inverse Heusler Mn2NiGe by r²SCAN -> E_form -0.2 eV atom⁻¹
Sr6Sn2ON (Fm-3m) by r²SCAN+rVV10 -> E_form -1.3 eV atom⁻¹
Tl3Ba2NpTe6 (C2/m) by r²SCAN+rVV10 -> E_form -1.1 eV atom⁻¹
CsNi(SeO4)2 (R-3) by r²SCAN+U -> E_form -1.0 eV atom⁻¹
Sr2CaWO6 (C2/m) by r²SCAN -> E_form -3.0 eV atom⁻¹
Ca2NiZn (P21/m) by r²SCAN -> E_form -0.2 eV atom⁻¹
La5Sn (Cmmm) by r²SCAN -> E_form -0.3 eV atom⁻¹
Cs6PaO6 (R-3) by r²SCAN+rVV10 -> E_form -2.1 eV atom⁻¹
C23H27BrO4 (P1) by r²SCAN+rVV10 -> E_form -0.2 eV atom⁻¹
LaNi5Al7 (Imm2) by r²SCAN -> E_form -0.5 eV atom⁻¹
Pd5AlTe (P4/mmm) by r²SCAN -> E_form -0.5 eV atom⁻¹
In3GaSn2 (Cmmm) by r²SCAN -> E_form 0.1 eV atom⁻¹
Ti2Fe21B6 (Fm-3m) by r²SCAN -> E_form -0.2 eV atom⁻¹
YPu2F11 (Ibam) by r²SCAN+U -> E_form -4.0 eV atom⁻¹
Sr2Pd6AuSb (C2/m) by r²SCAN -> E_form -0.5 eV atom⁻¹
Li2PrNpO2Se2 (P4mm) by r²SCAN -> E_form -2.5 eV atom⁻¹
Cs3Mn3V4O16 (P-1) by r²SCAN+U -> E_form -2.3 eV atom⁻¹
Ba2Pt5P (I4mm) by r²SCAN -> E_form -0.9 eV atom⁻¹
Ca2LaAg3 (P4/mmm) by r²SCAN -> E_form -0.3 eV atom⁻¹
Y4PtAl (F-43m) by r²SCAN -> E_form -0.7 eV atom⁻¹
Y2Fe3Ru (P63/mmc) by r²SCAN -> E_form -0.1 eV atom⁻¹
In6SnBi (P4/mmm) by r²SCAN -> E_form 0.1 eV atom⁻¹
C18H32N8O2 (P-1) by r²SCAN+rVV10 -> E_form -0.2 eV atom⁻¹
Cs4Rb3NaF8 (R-3m) by r²SCAN -> E_form -2.8 eV atom⁻¹